DFT results

Formula  Case  Functional  Shortest Cr-C bond length to the leaving ligand in the reactant [Å]  Maximum Cr-C distance to the leaving ligand in the reactant [Å]  Total Wiberg-Mayer bond order to the leaving ligand  Bader charge of the leaving ligand in the reactant [e]  Unrelaxed electronic dissociation energy [kJ/mol]
gas-phase reaction Cr(vtms)(CO)5 → Cr(CO)5 + SiMe3(vinyl)  vtms: vinyltrimethylsilane  PBE0-D3(BJ)  2.297  2.333  0.55  -0.01  160